Computed values

LiNaPb2Cl6 (R3, no. 146)
functional: r2SCAN
E_form: -1.6 eV atom⁻¹

Na2CdSiSe4 (I-42m, no. 121), (0 0 1) surface plane, 9.9 Å film
functional: r²SCAN+rVV10
surface formation energy: 0.9 J/m2